DFT results

We ran r²SCAN on beta′-molybdic oxide(10-1) (space group P2<sub>1</sub>/c) (remark: perhaps lowered by a distortion) and found that its surface energy is 0.5 J/m².
When Sc<sub>2</sub>Ge(210) (space group Pnma) is calculated with RPBE, the adsorption energy of N by RPBE is -2.75 eV.